## SrMn2O3 [Cmmm]
PBEsol results
lattice constant a: 3.892 Å
lattice constant b: 11.59 Å
lattice constant c: 3.470 Å
density: 5.207 g/cm³
mean distance to the nearest neighbour: 2.030 Å

## PAsO4 [Pnma, orthorhombic], under biaxial strain of -1% in the (100) plane
LDA results
hole mass (harmonic mean over directions): 1.818 m_e
energy relative to the unstrained cell: 1.159 meV/atom
mean in-plane stress, positive in tension: -1.615 GPa

## ordered WS1.25Se0.75 [Cm, monoclinic], ordered Cm structure with 40% unlike-atom pairs
GFN1-xTB (tight binding) results
volume: 18 Å³/atom

## TiMoN2 [P3m1], -1% biaxial strain in the (0001) plane
PBE results
volume: 10 Å³/atom

## ordered Ba0.5Sr0.5Hf0.5Zr0.5O3 [Pmmm, orthorhombic], uniaxially strained by +1% along [001], zero transverse strain
B3LYP results
calculated band gap: 5.3 eV

## ordered TaAs0.5P0.5 [Imm2, orthorhombic], under biaxial strain of -3% in the (001) plane
PBEsol results
density of states within about 0.2 eV of the Fermi level: 0.132 states/eV per atom
energy relative to the unstrained cell: 35.60 meV/atom
mean in-plane stress, positive in tension: -11.78 GPa

## L12 Fe3Ge
PBEsol results
lattice constant a: 3.584 Å
density: 8.663 g/cm³
mean distance to the nearest neighbour: 2.534 Å
experimental value: a = 3.66 Å (cubic L1_2 (ε1))

## AlTa [P3m1]
EAM (force field) results
volume: 18 Å³/atom